DFT results

Task: estimate the r²SCAN result for the Al2VO5(011) surface (space group #63).
Answer: work function 4.65 eV

Q: What does r2SCAN+rVV10 give for the Sr3Pd2(001) surface (space group #139)?
A: The work function is 3.11 eV.

Q: What does r²SCAN give for the Zr2CAs(10-10) surface (space group #194)?
A: The work function is 4.19 eV.

Q: What does r2SCAN+rVV10 give for the (100) surface of FeNbTe3 (space group P21/m)?
A: The work function is 4.80 eV.

Q: What does r²SCAN give for the (001) surface of HfSi (space group Cmcm)?
A: The work function is 3.66 eV.

Q: What does r²SCAN give for the (0001) surface of Li3MgGa2 (space group P63/mmc)?
A: The work function is 2.98 eV.

Q: What does r²SCAN give for the Mn3Sn(331) surface (space group #225)?
A: The work function is 4.10 eV.

Q: What does r²SCAN give for the (110) surface of CsPtHg3 (space group Pm-3m)?
A: The work function is 3.21 eV.

Q: What does r²SCAN give for the Zr2Be2Tl(111) surface (space group #65)?
A: The work function is 4.17 eV.

Task: estimate the r²SCAN result for the SrPd4Sb2(301) surface (space group #136).
Answer: work function 3.73 eV

Task: estimate the r²SCAN result for the (001) surface of LaEr2Si4 (space group Immm).
Answer: work function 2.65 eV

Task: estimate the r²SCAN result for the (510) surface of Zr3P (space group P42/n).
Answer: work function 3.40 eV